Computed values

Task: estimate the DFT-PBEsol result for tetragonal TiWSi (#107).
Answer: resistivity times mean free path, ρλ (in the basal plane) 17.58 10⁻¹⁶ Ω m² and resistivity times mean free path, ρλ (along c) 13.58 10⁻¹⁶ Ω m²

Task: estimate the DFT-PBEsol result for rhombohedral Sc2InC (#166).
Answer: resistivity times mean free path, ρλ (in the basal plane) 17.85 10⁻¹⁶ Ω m² and resistivity times mean free path, ρλ (along c) 100.5 10⁻¹⁶ Ω m²

Q: What does DFT-PBEsol give for tetragonal TaZr2CN2 (#107)?
A: The resistivity times mean free path, ρλ (in the basal plane) is 7.281 10⁻¹⁶ Ω m², the resistivity times mean free path, ρλ (along c) is 20.61 10⁻¹⁶ Ω m², the Poisson's ratio (Hill average) is 0.248, the longitudinal speed of sound in a polycrystal is 7.266 km/s, the transverse speed of sound in a polycrystal is 4.207 km/s and the elastic Debye temperature is 614.3 K.

Q: What does DFT-PBEsol give for tetragonal NbRe4 (#139)?
A: The resistivity times mean free path, ρλ (in the basal plane) is 4.878 10⁻¹⁶ Ω m², the resistivity times mean free path, ρλ (along c) is 6.919 10⁻¹⁶ Ω m², the Poisson's ratio (Hill average) is 0.327, the longitudinal speed of sound in a polycrystal is 5.294 km/s, the transverse speed of sound in a polycrystal is 2.686 km/s and the elastic Debye temperature is 362.2 K.
Experimentally, Nb0.2Re0.8 (alloy, α-Mn type, I-43m) has a Debye temperature of 316 K (0 K).